First-principles data

Within r2SCAN meta-GGA, Cu4Ga3Sn3 [P3m1] is found to have a formation energy from the elements of 0.0 eV per atom.